uncovered (110) surface of TiO2 in the rutile structure, reaction Ti(CF3COO)2* + CF3COOH(g) → Ti(CF3COO)3* + H* (on O) at a top Ti atom (originally bonded to 5 O), 1.15 nm² cell
functional: RPBE//r2SCAN+rVV10
remark: not checked against measurements; a state may be metastable; sensitive to the slab's thickness
energy of reaction for ligand uptake: -0.08 eV

the aqueous oxidation of the Si-Si bond of Si(SiH3)2(OH)-SiH3 (a cluster model of silicon) by H2O2, 6 further explicit waters, etchant at 1 mol/L, an alternative to the lowest path found, multistep oxidation
functional: ωB97M-V/SMD//B3LYP-D4
remark: this method missed its lab check
Gibbs energy of activation at 25 °C taken as the largest increase from the reactants or any preceding minimum: 94.3 kJ/mol

pair of neutral C and Ca atoms in vacuum, lowest electronic state found, spin-unrestricted
functional: scalar-relativistic r2SCAN
difference between the numbers of majority- and minority-spin electrons at 0.1 Å: 2
difference between the numbers of majority- and minority-spin electrons at 0.125 Å: 2
difference between the numbers of majority- and minority-spin electrons at 0.35 Å: 0.00
difference between the numbers of majority- and minority-spin electrons at 0.4 Å: 0.00
difference between the numbers of majority- and minority-spin electrons at 0.45 Å: 0.00
difference between the numbers of majority- and minority-spin electrons at 0.5 Å: 0.00

cleavage of the Al–Sb bond by H3PO4 in water for the Al(OH)2(H2O)-SbH2 cluster model of AlSb, 3 further explicit waters, etchant at 1 mol/L, a path on which the metal first binds the new group
functional: LC-ωPBE-D3(BJ)/SMD//B3LYP-D4
remark: this method missed its lab check; the change with temperature is unreliable; the metal has fewer neighbors than in many solids, so may react far more easily than its film; the metal may hold too few waters; ωB97M-V's barriers on metals are below measured ones
log10 of the Eyring rate constant per bond (s⁻¹) at 80 °C and 1 M etchant: 6.7
log10 of the Eyring rate constant per bond (s⁻¹) at 160 °C and 1 M etchant: 7.1

GaN:Sc (33.3 cat%), layered hexagonal structure with the layers fixed flat, clamped to the wurtzite phase's (0001) plane at -3% biaxial strain, one quasi-random Ga32Sc16N48 cell
functional: HSE06 on r2SCAN+rVV10 geometries
remark: not checked against measurements
total energy difference with respect to the wurtzite-phase film: 497.9 meV per formula unit

layered hexagonal GaN alloyed with Zn and Hf (25% and 25% of the cation sublattice, respectively), flat layers imposed, stress-free, one quasi-random Ga24Zn12Hf12N48 cell
functional: r2SCAN+rVV10
mean Bader charge on Ga atoms: 1.68 e
mean Bader charge on Zn atoms: 1.13 e
mean Bader charge on Hf atoms: 2.36 e
mean Bader charge on N atoms: -1.71 e

InGaZnO4 with an amorphous structure, Ga atom (bonded to 5 O; 3.79 Å from the defect) at interstitial H (charge -1; as H on metal; nearest metals Zn at 1.6 Å, In at 2.0 Å, Zn at 2.5 Å, Zn at 2.5 Å and Ga at 3.0 Å)
functional: LAK on r2SCAN geometries
remark: such values missed their lab check; a learned potential made the glass; usually not the lowest form at this charge
⁷¹Ga quadrupole coupling constant (C_Q): -28.5 MHz

Pca2_1 Hf0.5Zr0.5O2:(La,Al) with 6.25% La and 6.25% Al on the cation sublattice and 3.12% charge-compensating V_O on the O sublattice, stress-free, one quasi-random Hf14Zr14La2Al2O62 cell, single domain, axis 1 the long one and 3 along the polarization as counted from fluorite
functional: DFT (LDA)
remark: not checked against measurements; the polar phase is strongly distorted
C11: 298 GPa
C22: 369 GPa
C33: 374 GPa
C23: 134 GPa
C13: 124 GPa
C12: 154 GPa

the aqueous cleavage of the Si-H bond of Si(OSiH3)3-H (a cluster model of silicon's native oxide) by NH2O⁻, 3 further explicit waters, etchant at 1 mol/L, associative path
functional: PBE0-D3(BJ)/SMD//B3LYP-D4
remark: this method missed its lab check
Gibbs energy of activation at 25 °C taken as the largest increase from the reactants or any preceding minimum: 49.6 kJ/mol
log10 of the Eyring rate constant per bond (s⁻¹) at 25 °C and 1 M etchant: 4.1

the first intermediate in the aqueous cleavage of the Si-Si bond of SiH2(OH)-Si(GeH3)3 (a cluster model of SiGe) by F⁻, 3 further explicit waters, etchant at 1 mol/L, associative path; at this point: adduct
functional: B3LYP-D4/C-PCM
Si(central)–Si(leaving) bond length: 2.371 Å
d(Si–F) of the new bond: 1.863 Å
bond angle between the newly attached and departing groups: 89 degrees

In-Ga-Zn oxide (amorphous, 2:2:1 metal atomic ratio), Ga atom (bonded to 4 O at 1.81 to 1.91 Å) (the lower in coupling of 2 such), defect-free, quenched sample 8
functional: HSE06 on r2SCAN geometries
remark: such values missed their lab check; a learned potential made the glass
⁷¹Ga quadrupole coupling constant (C_Q): -23.9 MHz

hexagonal La2O3 [P-3m1], Ge on La's site, in its lowest form at each charge
functional: DD-r2SCAN
remark: not checked against measurements
(1+/1-) level relative to the valence band maximum: 3.97 eV
pressure coefficient of the (+1/-1) charge transition level with respect to the valence band edge: 15 meV/GPa
pressure coefficient of E_C − ε(+1/-1): -12 meV/GPa